With transition-state theory on rev-vdW-DF2//r2SCAN+rVV10, we obtain for the reaction SiH3(NSi2H6) → SiH2(NSi2H6)* + H* at a full inhibitor layer of butanethiol (bound by BuSH → C4H9S* + ½ H2; 5.6 per nm²), less one molecule per cell, on bare TiN(100) (1.78 nm² cell, gas at 10 Pa) (remark: not checked against measurements; the reference layer relaxed to a lower form; with estimated vibrations) a log10 of the reverse rate constant in s⁻¹ (250 °C) of 3.4 and a log10 of the reaction probability per collision (250 °C) of -19.8. With transition-state theory on optB88-vdW//r2SCAN+rVV10, we obtain for the reaction MoCl5 → MoCl4* + Cl* at a full inhibitor layer of (dimethylamino)trimethylsilane (bound by SiMe3(NMe2) → SiC3H9* + C2H6N*; 1.2 per nm²) on 0.50 ML O/W(110) in the (2×1) phase (3-fold hollow sites) (1.70 nm² slab cell, gas phase at 10 Pa) (remark: not checked against measurements; its electronic state is in doubt; with estimated vibrations) a log10 of the reverse rate constant in s⁻¹ (400 °C) of 4.7. With transition-state theory on r2SCAN+rVV10, we obtain for the reaction Si(OH)(OtBu)3 → Si(OtBu)3* + OH* (Si(OH)(OtBu)3 = tris(tert-butoxy)(hydroxy)silane) at a full inhibitor layer of (dimethylamino)trimethylsilane (bound by SiMe3(NMe2) → SiC5H14N* + ½ H2; 2.0 per nm²) on bare Mo(110) (1.54 nm² cell, gas at 10 Pa) (remark: not checked against measurements; a product has no bond to the surface, and might desorb; from a constrained structure, not a true saddle; other bonds change too; the inhibitors move aside, over an unknown barrier; with estimated vibrations) a log10 of the reverse rate constant in s⁻¹ (250 °C) of -10.6. Calculations on the reaction [C4H9O3Si]H* + RuO4 → [C4H9O3Si]RuO3(OH)* at a full inhibitor layer of butyltrihydroxysilane (bound by Si(nBu)(OH)3 → SiC4H11O3* + ½ H2; 5.1 per nm²), less one molecule per cell, on bare Ru(0001) slab (1.57 nm² slab cell, gas phase at 10 Pa) with transition-state theory on optB88-vdW//r2SCAN+rVV10 (remark: not checked against measurements; from a constrained structure, not a true saddle; other bonds change too; the reference layer relaxed to a lower form; the top may be a constrained point on the way into the layer; with estimated vibrations) yield a log10 of the reverse rate constant in s⁻¹ (250 °C) of -4.8. Calculations on the reaction Ru(EtCp)2 → Ru(EtCp)* + EtCp* (Ru(EtCp)2 = bis(ethylcyclopentadienyl)ruthenium) on bare Ta(110) slab (1.23 nm² slab cell, gas phase at 10 Pa) with transition-state theory on rev-vdW-DF2//r2SCAN+rVV10 (remark: this method missed its lab check on sticking probabilities; a higher saddle may lie on the way) yield a log10 of the reverse rate constant in s⁻¹ (250 °C) of -1.0 and a log10 of the reaction probability per collision (250 °C) of 0.0. With transition-state theory on optB88-vdW//r2SCAN+rVV10, we obtain for the reaction O-H* + Mo(MeCp)(CO)2(NO) → O-Mo(CO)2(NO)* + MeCpH (Mo(MeCp)(CO)2(NO) = dicarbonyl(methylcyclopentadienyl)(nitrosyl)molybdenum) at a full inhibitor layer of (dimethylamino)trimethylsilane (bound by SiMe3(NMe2) + H* → SiC3H9* + C2H7N; 2.8 per nm²), less one molecule per cell, on amorphous SiO$_{2}$ surface bearing 4.1 OH groups per nm² (1.45 nm² slab cell, gas phase at 10 Pa) (remark: not checked against measurements; from a constrained structure, not a true saddle; includes a rearrangement of the surface; one patch of a glass that a learned potential made; the slab has a lower form; with estimated vibrations) a log10 of the reverse rate constant in s⁻¹ (250 °C) of 9.2. Calculations on the reaction MoCl5 → MoCl4* + Cl* on hydroxylated (0001) face of hexagonal La$_{2}$O$_{3}$ at an areal OH density of 10.0 nm⁻² (1.20 nm² slab cell, gas phase at 10 Pa) with transition-state theory on optB88-vdW//r2SCAN+rVV10 (remark: r2SCAN+rVV10 missed its lab check on sticking probabilities; a higher saddle may lie on the way; a lower path may exist; other bonds change too; the slab has a lower form; the surface has many forms, and lower ones may exist) yield a log10 of the reverse rate constant in s⁻¹ (250 °C) of 10.0. With transition-state theory on rev-vdW-DF2//r2SCAN+rVV10, we obtain for the reaction MoOCl4 → MoOCl3* + Cl* on bare cubic TaN(100), distorted (1.54 nm² cell, gas at 10 Pa) (remark: this method missed its lab check on sticking probabilities; a structure isn't fully relaxed; its electronic state is in doubt; other bonds change too; the ideal slab's distortion is peculiar to this cell) a log10 of the reverse rate constant in s⁻¹ (250 °C) of 3.8 and a log10 of the reaction probability per collision (250 °C) of 0.0. Calculations on the reaction 2 PC8H18O3* → PC8H18O2* + PC8H17O3* + HO* at a full inhibitor layer of octylphosphonic acid (bound by OctPO3H2 → PC8H18O3* + ½ H2; 5.4 per nm²) on bare Cu(111) (1.48 nm² cell) with transition-state theory on r2SCAN+rVV10 (remark: this method missed its lab check on layers' densities and losses; a lower path may exist; other bonds change too; the products may lie far above their lowest places; with estimated vibrations) yield a log10 of the reverse rate constant in s⁻¹ (250 °C) of 7.4. Calculations on the reaction Si-H* + MoF6 → Si-F* + MoHF5 on β-Si$_{3}$N$_{4}$(0001) (surface groups per nm²: 6.0 Si-H, 6.0 NH) (1.50 nm² slab cell, gas phase at 10 Pa) with transition-state theory on r2SCAN+rVV10 (remark: this method missed its lab check on sticking probabilities) yield a log10 of the reverse rate constant in s⁻¹ (250 °C) of 1.7 and a log10 of the reaction probability per collision (250 °C) of -7.9. With transition-state theory on rev-vdW-DF2//r2SCAN+rVV10, we obtain for the reaction Hf(NEtMe)4 → HfC12H32N4(H)* (in which the surface's O-H bond parts, with what it took from the surface in brackets; Hf(NEtMe)4 = tetrakis(ethylmethylamido)hafnium) at a full inhibitor layer of butanethiol (bound by BuSH + OH* → C4H9S* + H2O; 3.3 per nm²) on amorphous HfO$_{2}$ surface bearing 6.7 OH groups per nm² (1.19 nm² slab cell, gas phase at 10 Pa) (remark: not checked against measurements; from a constrained structure, not a true saddle; one patch of a glass that a learned potential made; the top may be a constrained point on the way into the layer; with estimated vibrations) a log10 of the reverse rate constant in s⁻¹ (250 °C) of 1.2. With transition-state theory on rev-vdW-DF2//r2SCAN+rVV10, we obtain for the reaction Si-H* + Ru(EtCp)2 → Si-Ru(EtCp)* + EtCpH (Ru(EtCp)2 = bis(ethylcyclopentadienyl)ruthenium) at a full inhibitor layer of butanethiol (bound by BuSH + NH2* → C4H9S* + NH3; 3.4 per nm²), less one molecule per cell, on (2×1)-reconstructed Si(100) with each dimer capped by one NH$_{2}$ and one H (NH$_{2}$ groups all on the same side of the row) (1.18 nm² slab cell, gas phase at 10 Pa) (remark: not checked against measurements; a spectator ligand has slipped on or left its metal; an unconfirmed saddle; with estimated vibrations) a log10 of the reverse rate constant in s⁻¹ (250 °C) of 2.5 and a log10 of the reaction probability per collision (250 °C) of -20.9. Calculations on the reaction MoCl5 → MoCl4* + Cl* at a full inhibitor layer of 3-hexyne (bound by hexyne + H* → C6H11*; 2.8 per nm²), less one molecule per cell, on wurtzite CoO(0001) with 5.7 bridging OH per nm² (a model of cobalt's native oxide) (1.40 nm² cell, gas at 10 Pa) with transition-state theory on r2SCAN+rVV10 (remark: not checked against measurements; a surface atom is drawn up, over an unknown barrier; with estimated vibrations) yield a log10 of the reverse rate constant in s⁻¹ (400 °C) of 9.8. Calculations on the reaction C6H6N* + H* → aniline at a full inhibitor layer of aniline (bound by aniline + OH* → C6H6N* + H2O; 4.9 per nm²) on hydroxyl-covered wurtzite ZnO(0001) (bridging OH coverage 5.6 nm⁻²) (simulation cell cross-section 1.44 nm²) with transition-state theory on HSE06-D3(BJ)//r2SCAN+rVV10 (remark: r2SCAN+rVV10 missed its lab check on layers' densities and losses; the polar slab has an unscreened field) yield a log10 of the reverse rate constant in s⁻¹ (250 °C) of 5.3, a Arrhenius activation energy of desorption of the gaseous product (250 °C) of 0.82 eV and a log10 of the rate constant of desorption of the gaseous product in s⁻¹ (250 °C) of 10.0. With transition-state theory on optB88-vdW//r2SCAN+rVV10, we obtain for the reaction O-H* + Mo(cht)(CO)3 → O-Mo(CO)3(cht·H)* (Mo(cht)(CO)3 = tricarbonyl(cycloheptatriene)molybdenum) on hydroxylated monoclinic ZrO$_{2}$($\bar{1}$11) facet bearing 4.5 bridging OH groups per square nanometer (1.33 nm² slab cell, gas phase at 10 Pa) (remark: r2SCAN+rVV10 missed its lab check on sticking probabilities; a lower, reacted state exists) a log10 of the reverse rate constant in s⁻¹ (250 °C) of 10.3. Calculations on the reaction C4H9S* → C4H9* + S* at a full inhibitor layer of butanethiol (bound by BuSH → C4H9S* + ½ H2; 6.1 per nm²) on bare Co(0001) (1.47 nm² cell) with transition-state theory on r2SCAN+rVV10 (remark: this method missed its lab check on layers' densities and losses; other bonds change too; the products may lie far above their lowest places; with estimated vibrations) yield a log10 of the reverse rate constant in s⁻¹ (250 °C) of 12.1. With transition-state theory on r2SCAN+rVV10, we obtain for the reaction Mo(CO)6 → Mo(CO)5* + CO* on CoSi$_{2}$(111) terminating in a Si-Co-Si sandwich layer, without adsorbates (1.10 nm² slab cell, gas phase at 10 Pa) (remark: this method missed its lab check on sticking probabilities; a higher saddle may lie on the way; a lower, reacted state exists; other bonds change too) a log10 of the reverse rate constant in s⁻¹ (250 °C) of 2.0.